DFT results

According to DFT-HSE06, HfN4V3 (Pm-3m, no. 221) has a DOS near EF (about ±0.4 eV) of 0.599 states/eV per atom.
At the SCAN+rVV10 level, a neutral Mg monovacancy in BMg2Pt6 (Fm-3m, no. 225) (supercell size: 36 atoms, reference: pure elements) (remark: doubtful: it includes the strain energy of another functional's geometry) shows a ΔEf of 4.12 eV.
According to DFT-HSE06, the (10-11) surface of IrCo (P-3m1) (8.8 Å film) has a magnetization M of 1.23 μB/atom.
At the SevenNet-l3i5 (machine-learned potential) level, the (100) Au2S4SnSr surface (I222, no. 23) (6.5 Å thick film) shows a surface energy of 0.20 J/m².
At the DFT-HSE06 level, a neutral Cu monovacancy (site 3 of 3) in ordered Ta0.5Nb0.5CuAl (Amm2, no. 38) (supercell size: 36 atoms, reference: pure elements) (remark: doubtful: it includes the strain energy of another functional's geometry) shows a ΔEf of 1.79 eV.
At the HISS level, a neutral Ag-on-Al antisite (site 2 of 2) in Ag2Al (P-62m, no. 189) (supercell of 27 atoms) (remark: doubtful) shows a DOS near EF (about ±0.4 eV) of 0.159 states/eV per atom.
At the DFT-HSE06 level, the (100) AsO5Ta surface (P4/n, no. 85) (16.6 Å thick film) shows a calculated lowest direct band-gap energy E_dir of 4.477 eV.
At the PBEsol+DMFT level, the (100) surface of CrAs2 (C2/m) (15.3 Å film) shows a highest long-lived on-site d-electron moment in the paramagnetic (PM) phase of 1.814 μ_B and an instantaneous d-shell moment (maximum over sites) of 2.601 μ_B.
According to DFT-r2SCAN, Nb at the Mo position (site 2 of 4) in Mo3Ta2 (P4/mmm, no. 123) (16.7% Nb-doped) has a unit-cell edge length a of 3.210 Å, a lattice parameter c of 16.20 Å, an average distance from the dopant site to its 8 nearest neighbors of 2.857 Å and a relative variation of the volume per atom of 1.526 %.
According to DFT-r2SCAN, P at the O position (next to 1 Ca, 1 Te and 1 Zr) in CaO8TeZr2 (Cmmm, no. 65) (1 in every 16 substituted) has a ΔE_sub of 5.70 eV.
According to PET-OMat-S (machine-learned potential), the (10-11) Pd3Rh2 surface (R-3m, no. 166) (9.4 Å thick film) has a surface energy of 1.79 J/m².
According to DFT-PBEsol, BGaInP3 (Cm, no. 8) has a calculated largest energy gap near the Fermi level of 0.388 eV and a calculated energy separation between the highest filled and lowest empty states of 0.388 eV.